Relaxed structures from a DFT study of monolayer WSe2 on a polar monolayer of CuBiP2Se6; 2×2 on 1×1 cells, the polar layer strained to fit

They can include metastable forms, forms that only their symmetry keeps from distorting, and reference structures, such as a clean host or a free molecule. Many lattices were held, and may come from another functional.

A free-standing sheet (1 Bi, 1 Cu, 2 P and 6 Se atoms), relaxed in rev-vdW-DF2:
10
Lattice="5.7139 -3.2989 0 5.7139 3.2989 0 0 0 18" pbc="T T F"
Se 5.376 -1.191 7.21
Se 1.995 -0.761 7.21
Se 4.057 1.952 7.21
P 0 0 7.769
Bi 7.619 0 8.667
P 0 0 10.054
Cu 3.809 0 10.302
Se 7.504 -2.146 10.789
Se 9.535 0.974 10.789
Se 5.817 1.172 10.789

A free-standing sheet (1 Bi, 1 Cu, 2 P, 14 Se and 4 W atoms), loosely relaxed in rev-vdW-DF2:
22
Lattice="5.7139 -3.299 0 5.7139 3.299 0 0 0 25" pbc="T T F"
Se 5.969 -1.359 7.326
Se 9.62 -0.749 7.326
Se 7.266 2.108 7.326
P 7.619 0 7.877
Bi 3.809 0 8.761
P 7.619 0 10.167
Cu 0 0 10.454
Se 3.689 -2.126 10.901
Se 5.71 0.958 10.901
Se 2.029 1.167 10.901
Se 6.657 -1.645 14.317
Se 3.809 0 14.307
Se 9.524 -0.011 14.317
Se 6.675 1.655 14.317
W 2.863 -1.651 16.002
W 0 0 16.005
W 5.712 0.006 16.002
W 2.853 1.645 16.002
Se 6.663 -1.646 17.689
Se 3.809 0 17.688
Se 9.522 -0.005 17.689
Se 6.671 1.651 17.689

A free-standing sheet (1 Bi, 1 Cu, 2 P, 14 Se and 4 W atoms), loosely relaxed in rev-vdW-DF2:
22
Lattice="5.7139 -3.299 0 5.7139 3.299 0 0 0 25" pbc="T T F"
Se 5.959 -1.349 7.359
Se 9.616 -0.763 7.359
Se 7.281 2.112 7.359
P 7.619 0 7.907
Bi 3.809 0 8.819
P 7.619 0 10.188
Cu 0 0 10.516
Se 7.73 -2.116 10.953
Se 5.73 0.961 10.953
Se 9.396 1.155 10.953
Se 4.772 -1.646 14.281
Se 1.903 -0.011 14.281
Se 7.619 0 14.275
Se 4.753 1.657 14.281
W 6.673 -1.651 15.967
W 3.809 0 15.966
W 9.521 0.006 15.967
W 6.662 1.645 15.967
Se 4.766 -1.647 17.652
Se 1.905 -0.005 17.652
Se 7.619 0 17.654
Se 4.757 1.652 17.652

A free-standing sheet (1 Bi, 1 Cu, 2 P, 14 Se and 4 W atoms), loosely relaxed in rev-vdW-DF2:
22
Lattice="5.7139 -3.299 0 5.7139 3.299 0 0 0 25" pbc="T T F"
Se 5.963 -1.349 7.241
Se 9.615 -0.76 7.241
Se 7.278 2.109 7.241
P 7.619 0 7.799
Bi 3.809 0 8.691
P 7.619 0 10.089
Cu 0 0 10.346
Se 7.723 -2.13 10.821
Se 5.722 0.974 10.821
Se 9.411 1.156 10.821
Se 2.85 -1.645 14.391
Se 0 0 14.38
Se 5.714 -0.008 14.391
Se 2.864 1.653 14.391
W 4.758 -1.653 16.075
W 1.904 0.004 16.075
W 7.619 0 16.077
W 4.766 1.648 16.075
Se 2.854 -1.647 17.762
Se 0 0 17.761
Se 5.713 -0.003 17.762
Se 2.86 1.651 17.762

A free-standing sheet (1 Bi, 1 Cu, 2 P, 14 Se and 4 W atoms), loosely relaxed in rev-vdW-DF2:
22
Lattice="5.7139 -3.299 0 5.7139 3.299 0 0 0 25" pbc="T T F"
Se 5.962 -1.348 7.247
Se 9.615 -0.761 7.247
Se 7.279 2.109 7.247
P 7.619 0 7.805
Bi 3.809 0 8.698
P 7.619 0 10.094
Cu 0 0 10.362
Se 7.723 -2.129 10.83
Se 5.723 0.974 10.83
Se 9.41 1.155 10.83
Se 2.85 -1.645 14.384
Se 0 0 14.374
Se 5.713 -0.008 14.384
Se 2.864 1.653 14.384
W 6.67 -1.653 16.069
W 3.809 0 16.072
W 9.524 0.005 16.069
W 6.662 1.648 16.069
Se 8.574 -1.647 17.756
Se 0 0 17.755
Se 5.715 -0.004 17.756
Se 8.567 1.65 17.756

A free-standing sheet (1 Bi, 1 Cu, 2 P, 14 Se and 4 W atoms), loosely relaxed in rev-vdW-DF2:
22
Lattice="5.7139 -3.299 0 5.7139 3.299 0 0 0 25" pbc="T T F"
Se 5.97 -1.36 7.314
Se 9.621 -0.747 7.314
Se 7.265 2.107 7.314
P 7.619 0 7.866
Bi 3.809 0 8.746
P 7.619 0 10.157
Cu 0 0 10.442
Se 3.69 -2.124 10.888
Se 5.709 0.958 10.888
Se 2.03 1.166 10.888
Se 6.656 -1.646 14.327
Se 3.809 0 14.319
Se 9.525 -0.01 14.327
Se 6.674 1.656 14.327
W 4.756 -1.651 16.013
W 1.906 0.006 16.013
W 7.619 0 16.012
W 4.766 1.645 16.013
Se 6.662 -1.647 17.699
Se 3.809 0 17.7
Se 9.523 -0.005 17.699
Se 6.671 1.652 17.699

A free-standing sheet (1 Bi, 1 Cu, 2 P, 14 Se and 4 W atoms), relaxed in r2SCAN+rVV10:
22
Lattice="5.7213 -3.3032 0 5.7213 3.3032 0 0 0 25" pbc="T T F"
Se 5.958 -1.275 7.346
Se 9.568 -0.809 7.346
Se 7.359 2.085 7.346
P 7.628 0 7.925
Bi 3.814 0 8.833
P 7.628 0 10.186
Cu 0 0 10.491
Se 7.704 -2.097 10.92
Se 5.774 0.983 10.92
Se 9.407 1.114 10.92
Se 4.776 -1.647 14.321
Se 1.907 -0.01 14.321
Se 7.628 0 14.316
Se 4.759 1.657 14.321
W 8.577 -1.653 15.987
W 0 0 15.989
W 5.723 0.005 15.987
W 8.586 1.648 15.987
Se 4.771 -1.649 17.654
Se 1.908 -0.004 17.654
Se 7.628 0 17.655
Se 4.764 1.653 17.654

A free-standing sheet (1 Bi, 1 Cu, 2 P, 14 Se and 4 W atoms), loosely relaxed in rev-vdW-DF2:
22
Lattice="5.7139 -3.299 0 5.7139 3.299 0 0 0 25" pbc="T T F"
Se 3.918 -2.131 7.313
Se 1.91 0.971 7.313
Se 5.6 1.159 7.313
Cu 7.619 0 7.797
P 3.809 0 8.044
Bi 0 0 9.443
P 3.809 0 10.335
Se 9.148 -1.186 10.872
Se 5.827 -0.732 10.872
Se 7.881 1.918 10.872
Se 4.753 -1.658 14.324
Se 1.902 0.012 14.324
Se 7.619 0 14.32
Se 4.773 1.646 14.324
W 6.661 -1.646 16.012
W 3.809 0 16.01
W 9.523 -0.006 16.012
W 6.672 1.652 16.012
Se 4.757 -1.652 17.697
Se 1.905 0.005 17.697
Se 7.619 0 17.697
Se 4.766 1.646 17.697

A free-standing sheet (1 Bi, 1 Cu, 2 P, 14 Se and 4 W atoms), loosely relaxed in rev-vdW-DF2:
22
Lattice="5.7139 -3.299 0 5.7139 3.299 0 0 0 25" pbc="T T F"
Se 3.909 -2.126 7.232
Se 1.918 0.977 7.232
Se 5.601 1.15 7.232
Cu 7.619 0 7.73
P 3.809 0 7.97
Bi 0 0 9.348
P 3.809 0 10.262
Se 9.197 -1.186 10.823
Se 5.803 -0.774 10.823
Se 7.856 1.96 10.823
Se 2.863 -1.654 14.4
Se 0 0 14.386
Se 5.714 0.008 14.4
Se 2.85 1.646 14.4
W 4.766 -1.649 16.083
W 1.903 -0.004 16.083
W 7.619 0 16.087
W 4.759 1.653 16.083
Se 2.86 -1.65 17.771
Se 0 0 17.77
Se 5.713 0.003 17.771
Se 2.855 1.647 17.771

A free-standing sheet (1 Bi, 1 Cu, 2 P, 14 Se and 4 W atoms), loosely relaxed in rev-vdW-DF2:
22
Lattice="5.7139 -3.299 0 5.7139 3.299 0 0 0 25" pbc="T T F"
Se 3.92 -2.132 7.326
Se 1.908 0.97 7.326
Se 5.601 1.162 7.326
Cu 7.619 0 7.809
P 3.809 0 8.054
Bi 0 0 9.461
P 3.809 0 10.343
Se 9.143 -1.189 10.884
Se 5.827 -0.726 10.884
Se 7.886 1.915 10.884
Se 4.752 -1.657 14.314
Se 1.903 0.012 14.314
Se 7.619 0 14.308
Se 4.773 1.645 14.314
W 2.851 -1.646 16
W 0 0 16.004
W 5.714 -0.007 16
W 2.863 1.653 16
Se 4.756 -1.651 17.688
Se 1.906 0.006 17.688
Se 7.619 0 17.685
Se 4.766 1.646 17.688

A free-standing sheet (1 Bi, 1 Cu, 2 P, 14 Se and 4 W atoms), loosely relaxed in rev-vdW-DF2:
22
Lattice="5.7139 -3.299 0 5.7139 3.299 0 0 0 25" pbc="T T F"
Se 3.91 -2.126 7.224
Se 1.918 0.976 7.224
Se 5.6 1.15 7.224
Cu 7.619 0 7.72
P 3.809 0 7.963
Bi 0 0 9.34
P 3.809 0 10.255
Se 9.194 -1.185 10.812
Se 5.805 -0.772 10.812
Se 7.857 1.957 10.812
Se 8.564 -1.652 14.407
Se 0 0 14.394
Se 5.715 0.007 14.407
Se 8.577 1.645 14.407
W 6.662 -1.649 16.091
W 3.809 0 16.093
W 9.525 -0.004 16.091
W 6.669 1.653 16.091
Se 2.859 -1.652 17.778
Se 0 0 17.778
Se 5.714 0.003 17.778
Se 2.854 1.648 17.778

A free-standing sheet (1 Bi, 1 Cu, 2 P, 14 Se and 4 W atoms), loosely relaxed in rev-vdW-DF2:
22
Lattice="5.7139 -3.299 0 5.7139 3.299 0 0 0 25" pbc="T T F"
Se 3.914 -2.132 7.344
Se 1.91 0.975 7.344
Se 5.603 1.157 7.344
Cu 7.619 0 7.842
P 3.809 0 8.068
Bi 0 0 9.477
P 3.809 0 10.352
Se 9.184 -1.197 10.937
Se 5.799 -0.758 10.937
Se 7.872 1.954 10.937
Se 6.676 -1.658 14.295
Se 3.809 0 14.29
Se 9.526 0.013 14.295
Se 6.654 1.645 14.295
W 4.767 -1.645 15.981
W 1.906 -0.007 15.981
W 7.619 0 15.98
W 4.755 1.651 15.981
Se 6.671 -1.652 17.667
Se 3.809 0 17.669
Se 9.523 0.005 17.667
Se 6.662 1.647 17.667

A free-standing sheet (1 Bi, 1 Cu, 2 P, 14 Se and 4 W atoms), relaxed in r2SCAN+rVV10:
22
Lattice="5.7213 -3.3032 0 5.7213 3.3032 0 0 0 25" pbc="T T F"
Se 3.878 -2.109 7.331
Se 1.956 0.999 7.331
Se 5.609 1.11 7.331
Cu 7.628 0 7.845
P 3.814 0 8.034
Bi 0 0 9.412
P 3.814 0 10.295
Se 9.26 -1.226 10.894
Se 5.751 -0.8 10.894
Se 7.874 2.026 10.894
Se 6.684 -1.657 14.342
Se 3.814 0 14.338
Se 9.535 0.01 14.342
Se 6.666 1.646 14.342
W 2.856 -1.648 16.009
W 0 0 16.009
W 5.72 -0.005 16.009
W 2.866 1.653 16.009
Se 6.679 -1.654 17.676
Se 3.814 0 17.676
Se 9.535 0.004 17.676
Se 6.671 1.649 17.676

A free-standing sheet (1 Bi, 1 Cu, 2 P, 14 Se and 4 W atoms), relaxed in rev-vdW-DF2:
22
Lattice="5.7139 -3.299 0 5.7139 3.299 0 0 0 25" pbc="T T F"
Se 5.959 -1.349 7.362
Se 9.616 -0.763 7.362
Se 7.281 2.112 7.362
P 7.619 0 7.911
Bi 3.809 0 8.823
P 7.619 0 10.193
Cu 0 0 10.526
Se 7.732 -2.117 10.958
Se 5.728 0.96 10.958
Se 9.395 1.157 10.958
Se 4.771 -1.644 14.277
Se 1.905 -0.011 14.277
Se 7.619 0 14.269
Se 4.752 1.655 14.277
W 8.565 -1.651 15.962
W 0 0 15.964
W 5.716 0.006 15.962
W 8.575 1.645 15.962
Se 4.766 -1.646 17.649
Se 1.905 -0.005 17.649
Se 7.619 0 17.649
Se 4.757 1.652 17.649

A free-standing sheet (1 Bi, 1 Cu, 2 P, 14 Se and 4 W atoms), relaxed in rev-vdW-DF2:
22
Lattice="5.7139 -3.299 0 5.7139 3.299 0 0 0 25" pbc="T T F"
Se 3.916 -2.133 7.337
Se 1.909 0.974 7.337
Se 5.603 1.159 7.337
Cu 7.619 0 7.829
P 3.809 0 8.06
Bi 0 0 9.472
P 3.809 0 10.343
Se 9.178 -1.198 10.923
Se 5.802 -0.752 10.923
Se 7.876 1.949 10.923
Se 6.675 -1.655 14.303
Se 3.809 0 14.298
Se 9.523 0.011 14.303
Se 6.657 1.644 14.303
W 2.852 -1.646 15.989
W 0 0 15.99
W 5.713 -0.006 15.989
W 2.862 1.651 15.989
Se 6.671 -1.652 17.675
Se 3.809 0 17.676
Se 9.523 0.005 17.675
Se 6.662 1.647 17.675

A free-standing sheet (1 Bi, 1 Cu, 2 P and 6 Se atoms), relaxed in optB86b-vdW:
10
Lattice="5.71 -3.2966 0 5.71 3.2966 0 0 0 18" pbc="T T F"
Se 5.371 -1.187 7.214
Se 1.996 -0.761 7.214
Se 4.053 1.949 7.214
P 0 0 7.77
Bi 7.613 0 8.674
P 0 0 10.052
Cu 3.807 0 10.259
Se 7.503 -2.149 10.785
Se 9.53 0.98 10.785
Se 5.807 1.17 10.785

A free-standing sheet (1 Bi, 1 Cu, 2 P, 14 Se and 4 W atoms), relaxed in optB86b-vdW:
22
Lattice="5.71 -3.2967 0 5.71 3.2967 0 0 0 25" pbc="T T F"
Se 5.954 -1.35 7.364
Se 9.612 -0.762 7.364
Se 7.274 2.112 7.364
P 7.613 0 7.909
Bi 3.807 0 8.824
P 7.613 0 10.188
Cu 0 0 10.5
Se 7.724 -2.117 10.952
Se 5.725 0.962 10.952
Se 9.391 1.155 10.952
Se 4.768 -1.643 14.272
Se 1.903 -0.011 14.272
Se 7.613 0 14.265
Se 4.748 1.654 14.272
W 8.559 -1.65 15.958
W 0 0 15.96
W 5.712 0.006 15.958
W 8.57 1.644 15.958
Se 4.763 -1.645 17.645
Se 1.904 -0.005 17.645
Se 7.613 0 17.646
Se 4.753 1.65 17.645

A free-standing sheet (1 Bi, 1 Cu, 2 P, 14 Se and 4 W atoms), relaxed in optB86b-vdW:
22
Lattice="5.71 -3.2967 0 5.71 3.2967 0 0 0 25" pbc="T T F"
Se 3.908 -2.132 7.338
Se 1.91 0.979 7.338
Se 5.603 1.154 7.338
Cu 7.613 0 7.867
P 3.807 0 8.059
Bi 0 0 9.462
P 3.807 0 10.34
Se 9.17 -1.194 10.915
Se 5.8 -0.751 10.915
Se 7.869 1.946 10.915
Se 6.671 -1.654 14.3
Se 3.807 0 14.296
Se 9.517 0.011 14.3
Se 6.652 1.643 14.3
W 2.85 -1.645 15.987
W 0 0 15.988
W 5.709 -0.006 15.987
W 2.86 1.65 15.987
Se 6.666 -1.65 17.674
Se 3.807 0 17.674
Se 9.516 0.005 17.674
Se 6.658 1.646 17.674
